compound; case; method; remark; result
amorphous Ga-Zn oxide (Ga:Zn = 1:2); "O atom (bonded to 1 Ga and 3 Zn; 2.99 Å from the defect) at an O vacancy holding two H (charge +2; as one H on metal and a hydroxyl; the missing O was bonded to 1 Ga and 3 Zn; nearest metals Zn at 1.7 Å, Zn at 2.0 Å, Zn at 2.9 Å, Ga at 3.0 Å and Zn at 3.1 Å)"; DFT (r2SCAN); "such values missed their lab check; a learned potential made the glass; includes a lasting rearrangement of the glass; the sign means little, as η is near 1"; "¹⁷O quadrupolar coupling constant C_Q 3.51 MHz; EFG asymmetry parameter η 0.99"
amorphous indium gallium zinc oxide with an atomic ratio of In:Ga:Zn = 1:2:1; O atom (bonded to 1 Ga and 2 Zn at 1.82 to 1.93 Å) (the higher in coupling of 2 such), defect-free, quenched sample 6; r²SCAN with semicore states; "such values missed their lab check; a learned potential made the glass"; ¹⁷O quadrupolar coupling constant C_Q 5.80 MHz
amorphous In-Ga-Zn oxide (In:Ga:Zn = 1:1:2); "O atom (bonded to 2 In, 1 Ga and 1 Zn; 2.99 Å from the defect) at an O vacancy holding one H (charge -1; as H on metal; the missing O was bonded to 1 In, 1 Ga and 2 Zn; nearest metals In at 2.0 Å, Zn at 2.0 Å, Zn at 2.1 Å, Ga at 2.2 Å and Zn at 3.4 Å)"; HSE06 on r²SCAN geometries; "such values missed their lab check; a learned potential made the glass; metals trap two of the electrons, and in HSE06 such forms are almost never as stable as charge +1"; ¹⁷O quadrupolar coupling constant C_Q -1.90 MHz
a-InZnO (In:Zn = 1:1); "O atom (bonded to 3 In; to 3 In and 1 Zn without the defect; 2.84 Å from the defect) at an O vacancy (charge +2; the missing O was bonded to 2 In and 2 Zn; nearest metals In at 2.1 Å, In at 2.2 Å, Zn at 2.4 Å, Zn at 2.7 Å and Zn at 3.3 Å)"; LAK on r²SCAN geometries; "such values missed their lab check; a learned potential made the glass; the sign means little, as η is near 1"; ¹⁷O quadrupolar coupling constant C_Q 2.20 MHz
amorphous In-Ga oxide (In:Ga = 2:1); "O atom (bonded to 4 In; 3.56 Å from the defect) at an O vacancy (charge +2; the missing O was bonded to 4 In; nearest metals In at 2.3 Å, In at 2.3 Å, In at 2.5 Å, In at 2.7 Å and Ga at 3.8 Å)"; LAK on r²SCAN geometries; "such values missed their lab check; a learned potential made the glass"; ¹⁷O quadrupolar coupling constant C_Q 2.72 MHz
a-InZnO (In:Zn = 5:1); "O atom (bonded to 3 In and 1 Zn; 3.65 Å from the defect) at interstitial H (charge -1; as a hydroxyl; nearest metals In at 2.4 Å, In at 2.7 Å, In at 2.8 Å, In at 2.8 Å and Zn at 3.2 Å)"; DFT (r2SCAN); "such values missed their lab check; a learned potential made the glass; it may ionize in a larger cell; metals trap two of the electrons, and in HSE06 such forms are almost never as stable as charge +1; includes a lasting rearrangement of the glass"; "¹⁷O quadrupolar coupling constant C_Q 1.55 MHz; EFG asymmetry parameter η 0.67"
a-GaZnO (Ga:Zn = 1:5); O atom (bonded to 4 Zn at 1.87 to 2.05 Å), defect-free, quenched sample 7; r²SCAN with semicore states; "such values missed their lab check; a learned potential made the glass"; ¹⁷O quadrupolar coupling constant C_Q 2.66 MHz
amorphous In-Ga-Zn oxide (In:Ga:Zn = 2:3:1); "O atom (bonded to 1 In and 2 Ga; 2.88 Å from the defect) at an O vacancy holding two H (charge +2; as one H on metal and a hydroxyl; the missing O was bonded to 1 In and 2 Ga; nearest metals Ga at 1.9 Å, In at 2.1 Å, Ga at 2.5 Å, In at 3.1 Å and Ga at 3.5 Å)"; HSE06 on r²SCAN geometries; "such values missed their lab check; a learned potential made the glass"; ¹⁷O quadrupolar coupling constant C_Q 4.40 MHz
amorphous indium gallium zinc oxide with an atomic ratio of In:Ga:Zn = 2:1:2; "O atom (bonded to 1 Ga and 2 Zn; 1.93 Å from the defect) at an O vacancy (charge +2; the missing O was bonded to 1 In and 3 Zn; nearest metals Zn at 1.9 Å, Zn at 2.4 Å, Zn at 2.4 Å, In at 2.6 Å and Zn at 3.1 Å)"; HSE06 on r²SCAN geometries; "such values missed their lab check; a learned potential made the glass"; ¹⁷O quadrupolar coupling constant C_Q 4.38 MHz
amorphous In2O3; "O atom (bonded to 4 In; 2.96 Å from the defect) at an O vacancy (charge +2; the missing O was bonded to 3 In; nearest metals In at 2.0 Å, In at 2.1 Å, In at 2.2 Å, In at 3.4 Å and In at 3.6 Å)"; DFT (r2SCAN); "such values missed their lab check; a learned potential made the glass"; "¹⁷O quadrupolar coupling constant C_Q -3.85 MHz; EFG asymmetry parameter η 0.62"
a-InGaO (In:Ga = 1:2); "O atom (bonded to 1 In and 2 Ga; 3.04 Å from the defect) at an O vacancy (charge 0; the missing O was bonded to 2 In and 2 Ga; nearest metals In at 1.8 Å, Ga at 2.1 Å, Ga at 2.1 Å, In at 2.6 Å and Ga at 3.3 Å)"; HSE06 on r²SCAN geometries; "such values missed their lab check; a learned potential made the glass"; ¹⁷O quadrupolar coupling constant C_Q 5.57 MHz
amorphous In-Ga-Zn oxide (In:Ga:Zn = 5:1:6); "O atom (bonded to 3 In and 1 Zn; 3.53 Å from the defect) at an O vacancy with one H 2.7 Å away (charge -1; as H on metal; the missing O was bonded to 1 In, 1 Ga and 1 Zn; the metals nearest to the vacant site are Ga at 1.6 Å, Zn at 1.7 Å, In at 2.3 Å, Zn at 3.2 Å and Zn at 3.7 Å)"; HSE06 on r²SCAN geometries; "such values missed their lab check; a learned potential made the glass; it may ionize in a larger cell; metals trap two of the electrons, and in HSE06 such forms are almost never as stable as charge +1"; ¹⁷O quadrupolar coupling constant C_Q 3.23 MHz
a-GaZnO (Ga:Zn = 2:1); O atom (bonded to 3 Ga at 1.84 to 1.90 Å), defect-free, quenched sample 7; LAK on r²SCAN geometries; "such values missed their lab check; a learned potential made the glass"; ¹⁷O quadrupolar coupling constant C_Q 4.67 MHz
amorphous indium gallium zinc oxide with an atomic ratio of In:Ga:Zn = 1:3:6; O atom (bonded to 1 Ga and 2 Zn at 1.87 to 2.01 Å), defect-free, quenched sample 5; LAK on r²SCAN geometries; "such values missed their lab check; a learned potential made the glass"; ¹⁷O quadrupolar coupling constant C_Q -5.15 MHz
amorphous In-Ga-Zn oxide (In:Ga:Zn = 3:1:2); "O atom (bonded to 3 In and 2 Zn; 3.73 Å from the defect) at interstitial H (charge -1; as a hydroxyl; nearest metals Zn at 2.6 Å, In at 2.8 Å, Ga at 2.8 Å, In at 2.8 Å and Zn at 2.9 Å)"; LAK on r²SCAN geometries; "such values missed their lab check; a learned potential made the glass; it may ionize in a larger cell; metals trap two of the electrons, and in HSE06 such forms are almost never as stable as charge +1"; ¹⁷O quadrupolar coupling constant C_Q 2.27 MHz
amorphous indium gallium zinc oxide with an atomic ratio of In:Ga:Zn = 2:1:3; O atom (bonded to 4 Zn at 1.88 to 1.99 Å), defect-free, quenched sample 6; LAK on r²SCAN geometries; "such values missed their lab check; a learned potential made the glass"; ¹⁷O quadrupolar coupling constant C_Q 1.53 MHz
a-InZnO (In:Zn = 1:2); "O atom (bonded to 2 In and 2 Zn; 3.38 Å from the defect) at interstitial H (charge -1; as a hydroxyl; nearest metals Zn at 2.3 Å, Zn at 2.4 Å, In at 2.8 Å, Zn at 3.0 Å and In at 3.0 Å)"; LAK on r²SCAN geometries; "such values missed their lab check; a learned potential made the glass; it may ionize in a larger cell; metals trap two of the electrons, and in HSE06 such forms are almost never as stable as charge +1"; ¹⁷O quadrupolar coupling constant C_Q -0.65 MHz
amorphous In-Zn oxide (In:Zn = 1:5); "O atom (bonded to 1 In and 3 Zn; 2.94 Å from the defect) at an O vacancy holding two H (charge 0; as two H on metals; the missing O was bonded to 4 Zn; nearest metals Zn at 1.7 Å, Zn at 2.0 Å, Zn at 2.1 Å, Zn at 2.6 Å and In at 3.1 Å)"; HSE06 on r²SCAN geometries; "such values missed their lab check; a learned potential made the glass"; ¹⁷O quadrupolar coupling constant C_Q -1.96 MHz
amorphous indium gallium zinc oxide with an atomic ratio of In:Ga:Zn = 3:1:1; "O atom (bonded to 2 In, 1 Ga and 1 Zn; 3.22 Å from the defect) at interstitial H (charge +1; as a hydroxyl; nearest metals Ga at 2.4 Å, In at 2.6 Å, Ga at 2.6 Å, In at 2.9 Å and In at 2.9 Å)"; DFT (r2SCAN); "such values missed their lab check; a learned potential made the glass"; "¹⁷O quadrupolar coupling constant C_Q -2.59 MHz; EFG asymmetry parameter η 0.66"
amorphous In-Ga oxide (In:Ga = 1:1); "O atom (bonded to 2 In and 1 Ga; 2.66 Å from the defect) at an O vacancy with one H 2.5 Å away (charge -1; as H on metal; the missing O was bonded to 3 In; the metals nearest to the vacant site are In at 1.6 Å, In at 1.9 Å, In at 2.2 Å, Ga at 3.2 Å and In at 3.5 Å)"; LAK on r²SCAN geometries; "such values missed their lab check; a learned potential made the glass; metals trap two of the electrons, and in HSE06 such forms are almost never as stable as charge +1"; ¹⁷O quadrupolar coupling constant C_Q 4.78 MHz
amorphous Ga2O3; "O atom (bonded to 3 Ga; to 2 Ga without the defect; 3.79 Å from the defect) at an O vacancy holding one H (charge +1; as H on metal; the missing O was bonded to 3 Ga; nearest metals Ga at 1.8 Å, Ga at 2.1 Å, Ga at 2.4 Å, Ga at 3.2 Å and Ga at 3.5 Å)"; HSE06 on r²SCAN geometries; "such values missed their lab check; a learned potential made the glass"; ¹⁷O quadrupolar coupling constant C_Q 5.87 MHz
a-InGaO (In:Ga = 1:5); "O atom (neighbours Ga at 1.85 Å (which has 4 O), Ga at 1.88 Å (4 O), Ga at 1.97 Å (4 O); 2.48 Å from the defect) at an O vacancy (charge +2; the missing O was bonded to 4 Ga; nearest metals Ga at 2.1 Å, Ga at 2.3 Å, Ga at 2.4 Å, Ga at 2.7 Å and Ga at 3.1 Å)"; LAK on r²SCAN geometries; "such values missed their lab check; a learned potential made the glass; includes a lasting rearrangement of the glass"; "¹⁷O quadrupolar coupling constant C_Q 6.38 MHz; EFG asymmetry parameter η 0.24"
amorphous In-Ga oxide (In:Ga = 3:1); "O atom (bonded to 3 In and 1 Ga; 2.69 Å from the defect) at an O vacancy (charge 0; the missing O was bonded to 3 In and 1 Ga; nearest metals In at 1.7 Å, In at 2.0 Å, Ga at 2.4 Å, In at 2.7 Å and In at 3.6 Å)"; LAK on r²SCAN geometries; "such values missed their lab check; a learned potential made the glass"; ¹⁷O quadrupolar coupling constant C_Q 4.20 MHz
a-InZnO (In:Zn = 2:1); "O atom (bonded to 3 In and 1 Zn; 3.66 Å from the defect) at an O vacancy holding two H (charge 0; as two H on metals; the missing O was bonded to 1 In and 2 Zn; nearest metals Zn at 2.0 Å, In at 2.1 Å, Zn at 2.3 Å, In at 3.4 Å and In at 3.4 Å)"; HSE06 on r²SCAN geometries; "such values missed their lab check; a learned potential made the glass"; ¹⁷O quadrupolar coupling constant C_Q 3.14 MHz
amorphous indium gallium zinc oxide with an atomic ratio of In:Ga:Zn = 4:1:1; "O atom (bonded to 2 In and 1 Ga; 3.09 Å from the defect) at interstitial H (charge -1; as a hydroxyl; nearest metals In at 2.6 Å, In at 2.6 Å, In at 2.7 Å, Ga at 3.1 Å and In at 3.1 Å)"; DFT (r2SCAN); "such values missed their lab check; a learned potential made the glass; metals trap two of the electrons, and in HSE06 such forms are almost never as stable as charge +1; includes a lasting rearrangement of the glass"; "¹⁷O quadrupolar coupling constant C_Q 3.48 MHz; EFG asymmetry parameter η 0.72"
amorphous indium gallium zinc oxide with an atomic ratio of In:Ga:Zn = 1:4:1; "O atom (bonded to 1 In, 1 Ga and 1 Zn; 3.74 Å from the defect) at an O vacancy holding one H (charge +1; as H on metal; the missing O was bonded to 3 Ga; nearest metals Ga at 1.7 Å, Ga at 1.9 Å, Ga at 2.4 Å, Ga at 3.6 Å and Ga at 3.8 Å)"; HSE06 on r²SCAN geometries; "such values missed their lab check; a learned potential made the glass"; ¹⁷O quadrupolar coupling constant C_Q -4.35 MHz
amorphous indium gallium zinc oxide with an atomic ratio of In:Ga:Zn = 10:1:1; "O atom (bonded to 3 In and 1 Zn; to 3 In without the defect; 2.79 Å from the defect) at interstitial H (charge -1; as H on metal; nearest metals In at 1.8 Å, In at 2.8 Å, Zn at 2.9 Å, Ga at 3.2 Å and In at 3.2 Å)"; LAK on r²SCAN geometries; "such values missed their lab check; a learned potential made the glass; usually not the lowest form at this charge; includes a lasting rearrangement of the glass"; ¹⁷O quadrupolar coupling constant C_Q 2.37 MHz
amorphous InGaZnO4; "O atom (bonded to 4 Zn; 2.86 Å from the defect) at an O vacancy with one H 4.0 Å away (charge -1; as H on metal; the missing O was bonded to 1 In, 1 Ga and 1 Zn; the metals nearest to the vacant site are Ga at 1.4 Å, In at 1.7 Å, Zn at 2.2 Å, Zn at 3.3 Å and In at 3.5 Å)"; HSE06 on r²SCAN geometries; "such values missed their lab check; a learned potential made the glass; metals trap two of the electrons, and in HSE06 such forms are almost never as stable as charge +1"; ¹⁷O quadrupolar coupling constant C_Q 2.43 MHz
a-GaZnO (Ga:Zn = 1:1); "O atom (bonded to 2 Ga and 1 Zn; 3.70 Å from the defect) at an O vacancy holding two H (charge 0; as two H on metals; the missing O was bonded to 2 Ga and 1 Zn; nearest metals Ga at 1.7 Å, Ga at 2.0 Å, Zn at 2.4 Å, Zn at 3.0 Å and Zn at 3.3 Å)"; DFT (r2SCAN); "such values missed their lab check; a learned potential made the glass"; "¹⁷O quadrupolar coupling constant C_Q 4.74 MHz; EFG asymmetry parameter η 0.62"
amorphous indium gallium zinc oxide with an atomic ratio of In:Ga:Zn = 1:1:4; "O atom (bonded to 2 In and 2 Zn; 3.03 Å from the defect) at interstitial H (charge -1; as a hydroxyl; nearest metals Zn at 2.4 Å, Ga at 2.6 Å, Zn at 2.6 Å, Ga at 2.7 Å and Zn at 2.8 Å)"; LAK on r²SCAN geometries; "such values missed their lab check; a learned potential made the glass; the structure isn't a minimum in HSE06; it may ionize in a larger cell; metals trap two of the electrons, and in HSE06 such forms are almost never as stable as charge +1; includes a lasting rearrangement of the glass"; ¹⁷O quadrupolar coupling constant C_Q -2.18 MHz
amorphous Ga-Zn oxide (Ga:Zn = 5:1); O atom (bonded to 3 Ga at 1.85 to 1.89 Å) (the higher in coupling of 2 such), defect-free, quenched sample 7; LAK on r²SCAN geometries; "such values missed their lab check; a learned potential made the glass"; ¹⁷O quadrupolar coupling constant C_Q 5.30 MHz